Computed values

monoclinic Zr<sub>4</sub>GeP<sub>2</sub> (P2<sub>1</sub>/m), neutral phosphorus-site vacancy, 28-atom cell, from the pure elements by MS-PBEl (remark: doubtful: it includes the strain energy of another functional's geometry) => E<sub>f</sub> 3.50 eV
Hf2PdNiSi4 (Pm), neutral Pd-on-Si antisite (site 3 of 4), 32-atom cell, from the pure elements by DFT (PBEsol) => E<sub>f</sub> 0.43 eV
MgCd2ZnS4 (R3m), neutral S vacancy (next to 3 Mg and 1 Zn), 32-atom cell, from the pure elements by optB88-vdW (remark: doubtful: it includes the strain energy of another functional's geometry) => E<sub>f</sub> 4.17 eV
trigonal TaZrHfS<sub>6</sub> (P312), neutral tantalum self-interstitial, 27-atom cell, from the pure elements by r2SCAN+D3(BJ) => E<sub>f</sub> -0.46 eV
tetragonal ordered ZnSi<sub>0.5</sub>Ge<sub>0.5</sub>P<sub>2</sub> (I-4), neutral zinc-site vacancy (site 2 of 2), 40-atom cell, from the pure elements by r2SCAN+rVV10+SOC (remark: doubtful: it includes the strain energy of another functional's geometry) => E<sub>f</sub> 3.57 eV
tetragonal Ag<sub>8</sub>Sc (I4/mmm), neutral silver-site vacancy (next to 11 Ag and 1 Sc), 27-atom cell, Ag-rich by OFR2 (remark: doubtful: it includes the strain energy of another functional's geometry) => E<sub>f</sub> 0.88 eV
trigonal Sn<sub>3</sub>HfS<sub>6</sub>Se<sub>2</sub> (P3m1), neutral selenium-on-sulfur antisite defect (site 5 of 6), 36-atom cell, from the pure elements by rev-vdW-DF2 => E<sub>f</sub> 0.53 eV
trigonal Ga<sub>3</sub>PSb<sub>2</sub> (P3m1), neutral phosphorus-site vacancy, 24-atom cell, from the pure elements by PET-OMat-S (machine-learned potential) => E<sub>f</sub> 2.20 eV